crystal; symmetry; system; functional; theoretical smallest direct gap [eV]
rhombohedral CdH₁₂TeO₉; R3, No. 146; 3 GPa; DSH; 7.857
C6H4FN3; Fdd2; -; HSE06+D3(BJ); 4.446
TiSTe; P3m1; +3.6% biaxial strain in the (0001) plane, other dimensions held; HSE06+D3(BJ); 0.413
Ca5MgTe5S; Cm; -; r2SCANh; 3.061